Calculated properties

diamond cubic Si (Fd-3m), Ni on Si's site, charge -1, 1 unpaired electron / hybrid DFT (HSE06) (remark: rough, as its electronic state depends on the k-points) / on-site force constant of Ni along the softest direction: 8.0 eV/Å² / middle eigenvalue of the on-site force-constant matrix of Ni: 10.0 eV/Å² / on-site force constant of Ni along the stiffest direction: 15.9 eV/Å²